Calculated properties

r²SCAN+rVV10 predicts that SbTeSe4 [P2/m] has a states at the Fermi level of 0.38 per eV per atom.